Calculated properties

Compound; System; Functional; Remark; Result
TeO2 glass; reaction Te-O + HF → Te-F + H-O of one molecule with one Te-O bond, one bond chosen as representative, 2.13 Å long, coordination 4 O at the attacked Te and 2 Te at the leaving O, angle at that O 132°; PBE0-D3(BJ) on r2SCAN+rVV10 geometries; "a learned potential made the glass; the molecule splits at another bond first; the attacked bond doesn't fully break"; calculated gap of the cell at Γ (in the product) 4.59 eV
amorphous Nb2O5; reaction Nb-O + H2 → Nb-H + H-O of one molecule with one Nb-O bond, at one 3.99 Å bond picked for a low transition state, with the attacked Nb bonded to 6 O, and the leaving O to 2 Nb at angles of 55° and 167° to the bond; PBE0-D3(BJ) on r2SCAN+rVV10 geometries; "a learned potential made the glass; reducing the cations instead may be far more favourable; the attacked bond doesn't fully break"; "calculated gap of the cell at Γ (at the transition state) 4.76 eV; calculated gap of the cell at Γ (in the product) 4.23 eV"